Computed values

Co2 Pd1 [#164], uniaxial [0001] strain of +1.5%; r²SCAN; magnetization M: 1.36 Bohr magnetons per atom